| Crystal | Space group | Functional | Remark | Bulk modulus [GPa] |
|---|---|---|---|---|
| PtAlGe | F-43m | DFT-HSE06 | - | 135 |
| CaGe | #63 | DFT-PBEsol | - | 51 |
| NiSc | #221 | DFT-r2SCAN | - | 117 |
| Ta$_3$CuZn$_2$ | #123 | DFT-HSE06 | - | 169 |
| BaCaIr2Ge6 | Amm2 | DFT-PBEsol | - | 96 |
| MgTiF6 | Fm-3m | PET-MAD-S 1.6 (machine-learned potential) | - | 81 |
| HfZrRh$_6$ | #123 | DFT-PBEsol | - | 243 |
| BeZnTe$_2$ | #31 | PET-MAD-S 1.6+D3(BJ) (machine-learned potential) | - | 52 |
| Zr$_3$Ir$_6$FeCo$_2$ | #12 | PET-OMat-S (machine-learned potential) | not the ground state | 227 |
| YInSe$_2$ | #160 | PET-OMat-S (machine-learned potential) | - | 36 |
| Ag$_2$AsPN$_4$ | #82 | optB88-vdW | - | 144 |
| Sc3ZnAl3Ge2 | P-62m | PET-OMAD-S (machine-learned potential) | - | 87 |